Simulation summary

Sr2InVS6 in Pmm2 (at 4 GPa) was studied in vdW-DF2, where its calculated bandgap equals 0.00 eV. Within DFT (PBE), cadmium dolomite (MgCdC2O6) (-1.5% biaxial strain in the (0001) plane, other dimensions held) is found to have a calculated bandgap of 3.70 eV. Within DFT-LDA, Y2GaAlN4 in Imma (Imma order with 62% unlike pairs) is found to have a calculated bandgap of 0.00 eV. Within HSE06 hybrid DFT, GeBiSbTe4 in R3m (-1% biaxial strain in the (0001) plane) is found to have a calculated bandgap of 0.39 eV. Experiment gives unstrained GeBiSbTe4 (trigonal, R-3m) a band gap of 0.2 eV.